Simulation summary

Cu2HgSnSe2S2 in Fmm2 (+0.8% biaxial strain in the (001) plane) was studied in PBEsol, where its energy relative to the unstrained cell equals 0.522 meV/atom and its mean in-plane stress, positive in tension equals 0.515 GPa.
HfSn2TiS8 in C2/m (+3.6% biaxial strain in the (001) plane, other dimensions held) was studied in PET-MAD-S 1.6 (machine-learned potential), where its energy relative to the unstrained cell equals 20.16 meV/atom and its mean in-plane stress, positive in tension equals 3.674 GPa.